Relaxed structures from a DFT study of the gas-phase ligand exchange Ir(acac)(cod) + SiH3N(CH3)2 → Ir(N(CH3)2)(cod) + SiH3OC(CH3)(CHC(CH3)(O)); acac: acetylacetonate, cod: 1,5-cyclooctadiene

They can include metastable forms and fragments. Learned potentials proposed many of the starting structures.

The products' complex (15 C, 28 H, 1 Ir, 1 N, 2 O and 1 Si atoms, singlet), relaxed in ωB97X-D3(BJ):
48
pbc="F F F"
Ir -0.109 -1.131 -0.149
C -2.093 4.626 -0.38
H -2.852 4.235 -1.076
H -2.52 4.568 0.633
H -1.867 5.67 -0.63
C -0.881 3.745 -0.453
O -1.058 2.534 -0.073
C 0.359 4.244 -0.877
H 0.431 5.286 -1.184
C 1.533 3.49 -0.747
C 2.883 4.102 -0.987
H 3.518 3.928 -0.105
H 2.823 5.177 -1.199
H 3.355 3.583 -1.836
O 1.544 2.26 -0.39
C 0.298 -2.676 -1.574
H 0.9 -2.244 -2.379
C -1.082 -2.36 -1.59
H -1.436 -1.741 -2.422
C -2.159 -3.212 -0.937
H -2.375 -4.1 -1.562
H -3.082 -2.61 -0.924
C -1.802 -3.608 0.505
H -1.309 -4.593 0.535
H -2.728 -3.726 1.09
C -0.912 -2.548 1.161
H -1.345 -2.11 2.069
C 0.544 -2.635 1.137
H 1.053 -2.246 2.029
C 1.306 -3.771 0.475
H 2.375 -3.5 0.483
H 1.219 -4.713 1.051
C 0.851 -3.969 -0.977
H 0.086 -4.758 -1.047
H 1.693 -4.316 -1.597
C 1.508 0.579 1.831
H 1.54 -0.161 2.647
H 2.314 0.349 1.125
H 1.688 1.58 2.262
N 0.212 0.534 1.157
C -0.86 0.795 2.116
H -0.738 1.792 2.577
H -0.846 0.037 2.917
H -1.835 0.754 1.618
Si 0.072 1.199 -0.602
H -0.056 1.63 -2.035
H -1.254 0.141 -0.697
H 1.096 -0.109 -0.991
